First-principles data

Compound, Case, Theory, Remark, Li 1s binding energy minus that of lithium substituting for zinc in charge state -1 [eV]
wurtzite zinc oxide, "Al incorporated on the Zn sublattice paired with Li incorporated on the Zn sublattice (AlZn–LiZn), charge 0, atom: Li with 4 O at 1.94 to 2.10 Å, part of the defect", PBEsol ΔSCF on r2SCAN geometries, "such values missed their lab check, which had only other elements", 0.56